Computed values

crystal & case & functional & remark & chemisorption or physisorption energy (negative if bound) [eV] & change in adsorption energy relative to the clean surface (positive = weaker binding) [eV] \\
\hline
CH3C(CH2)CH3 adsorbed on Si-terminated tetragonal WSi2(112) precovered with 7.2 N per nm² & 1.24 nm² cell & optB88-vdW//rev-vdW-DF2 & the same calculation in rev-vdW-DF2 missed its lab check on clean surfaces; the surface itself rearranges & -1.33 & -0.07 \\